Computed values

H$_2$MnO$_2$, neutral manganese monovacancy in a sheet, 35-atom supercell by r2SCAN+rVV10 (remark: not the ground state) => net μ$_{spin}$ per cell 28 Bohr magnetons, largest atomic spin magnetic moment 4.556 Bohr magnetons
Ta$_2$V (I4/mmm, tetragonal), (110) facet, film thickness 4.5 Å by PBE (remark: doubtful: it includes the strain energy of another functional's geometry) => surface energy per unit area 2.4 J/m²